Computed values

Formula & Symmetry & Case & Theory & Remark & Result & experiment \\
\hline
alpha-La & - & r2SCAN structure & LAK & the structure isn't fully relaxed; the lattice has imaginary phonons at 295 K in one or more functionals & G/A (ballistic) across (0001) 0.622 ×10¹⁵ S/m²; G/A (ballistic) across (10-10) 0.543 ×10¹⁵ S/m²; G/A (ballistic) across (11-20) 0.546 ×10¹⁵ S/m²; G/A (ballistic) across (10-11) 0.558 ×10¹⁵ S/m² & - \\
trisilylamine adsorbed on fluorinated β-Ga2O3(010), with 2.9 terminal F and 8.7 bridging F per nm² & - & coverage 0.73 per nm², intact & rev-vdW-DF2//r²SCAN+rVV10 & not checked against measurements; the surface is metastable, as it has a lower form; at best metastable, as a reacted form is lower in r2SCAN+rVV10 & adsorbate binding energy E$_{b}$ (more negative = stronger binding) -1.10 eV & - \\
the gas-phase ion-pair formation e⁻ + AcOMe → CH3OC(O)CH2⁺ (rearranged) + H⁻ + e⁻ & - & parent molecule: methyl acetate & B2GP-PLYP-D3(BJ)//ωB97X-D3(BJ) & not checked against measurements & thermodynamic threshold energy at 0 K 12.06 eV & - \\
rutile TiO$_{2}$ & - & pair made of a hydrogen interstitial and a hydrogen interstitial, charge +1, spin 1/2, about C1 symmetry, nucleus: O with 3 Ti at 1.85 to 2.04 Å, 2.04 Å from the atom with the most spin & DD-PBE0 on HSE06 geometries & this charge is never the stable one; the sign means little, as η is near 1 & nuclear quadrupole coupling constant of ¹⁷O -1.28 MHz & - \\
diamond cubic Si & Fd-3m & pair made of carbon on a lattice site and platinum on a lattice site, charge -1, spin 1/2, about Cs symmetry, nucleus: Pt with 1 C at 2.19 Å and 3 Si at 2.34 to 2.40 Å, part of the defect and with the most spin & r²SCAN on HSE06 geometries & - & atomic spin population (Voronoi partitioning) 0.221 electrons & - \\
the gas-phase dissociative ionization e⁻ + AsHF → AsF + H⁺ + 2 e⁻ & - & - & r²SCAN-D4//ωB97X-D3(BJ) & not checked against measurements & thermodynamic threshold energy at 0 K 16.38 eV & - \\
single Co adatom on the Cu(100) surface whose outermost layer is one-quarter In & - & - & DFT-PBEsol & the same calculation in r2SCAN+rVV10 missed its lab check on metal adatoms; the adatom is metastable, as it's lower once it enters or rearranges the surface; the added element's arrangement is assumed & energy change on adsorbing an isolated atom on the surface (negative if bound) -3.542 eV & - \\
B3 (zinc blende) AlN substitutionally doped with 8.33 cation% Zn and 8.33 anion% O & - & stress-free, one quasi-random Al44Zn4N44O4 cell & r²SCAN+rVV10 & - & volume per cation 20.97 Å^3 & - \\
HfSi$_{2}$ & Cmcm & substitutional Hf (Hf_Si) in the off-centre configuration, the 4c Si site whose nearest neighbor is Si at 2.39 Å & LAK + defect scattering theory & not checked against measurements & direction-averaged residual resistivity per atomic percent in the dilute limit 31.7 μΩ cm per at.% & - \\
the gas-phase dissociative electron attachment e⁻ + AsH2(SH) → AsH(SH)⁻ + H & - & - & r²SCAN-D4//ωB97X-D3(BJ) & not checked against measurements & thermodynamic threshold energy at 0 K 1.50 eV & - \\
solid Al(iPr-guan)2Cl & - & molecular crystal, space group P21/c, 4 formula units per primitive cell & r²SCAN+rVV10//rev-vdW-DF2 & the same calculation in rev-vdW-DF2 missed its lab check on differences between like compounds & vibrationless sublimation energy Δ$_{sub}$E at 0 K 150.6 kJ mol⁻¹; subl. enthalpy (298 K, ΔE$_{static}$ − 2RT approximation) 145.7 kJ mol⁻¹ & - \\
amorphous InGaZnO$_{4}$ cooled from the melt at 270 K/ps & - & In atom (bonded to 5 O; 3.81 Å from the defect) at an O vacancy holding one H (charge +1; as H on metal; the missing O was bonded to 2 In, 1 Ga and 1 Zn; nearest metals Ga at 1.8 Å, In at 2.2 Å, In at 2.3 Å, Zn at 2.4 Å and In at 3.6 Å) & DFT (r2SCAN) & such values missed their lab check, which had only other elements; a learned potential made the glass; the sign means little, as η is near 1 & ¹¹⁵In NQCC (C_Q) 241 MHz; EFG asymmetry parameter η 0.90 & - \\
PH3 adsorbed on amorphous SiO2 with 4.1 OH per nm² & - & coverage 0.69 per nm², intact & HSE06-D3//r²SCAN+rVV10 & the same calculation in r2SCAN+rVV10 missed its lab check; one small patch, and a learned potential made the glass; the surface is metastable, as it has a lower form & adsorbate binding energy E$_{b}$ (more negative = stronger binding) -0.56 eV & - \\
rock-salt LaSb & - & - & DFT (r2SCAN) & without dispersion, so weakly bound layers or chains may lie too far apart & cell parameter a 6.564 angstrom & a = 6.48 Å (NaCl type (B1)) \\
gaseous TiCl(OH) & - & name: chloro(hydroxo)titanium & binary-encounter-Bethe (BEB) theory on Hartree-Fock orbitals with an ωB97M-V threshold & not checked against measurements; Hartree-Fock's electronic state may differ from DFT's & Maxwellian EII rate coefficient at kT_e = 2 eV 3.1e-16 m³/s; Maxwellian EII rate coefficient at kT_e = 3 eV 2.1e-15 m³/s; Maxwellian EII rate coefficient at kT_e = 5 eV 1.3e-14 m³/s; Maxwellian EII rate coefficient at kT_e = 10 eV 6.3e-14 m³/s & - \\
Ru(acac)3* on the Ru(10-15) surface & - & acac: acetylacetonate & rev-vdW-DF2 & - & shortest Ru_ads–Ru_surf distance 2.58 angstrom; d$_{min}$(O–Ru), adsorbate O to surface Ru 1.98 angstrom; d$_{min}$(C–Ru), adsorbate C to surface Ru 2.22 angstrom; d$_{max}$(C-C) within the adsorbate 1.52 angstrom; max. Ru-O bond length (adsorbate) 2.12 angstrom; max. C-O bond length (adsorbate) 1.39 angstrom & - \\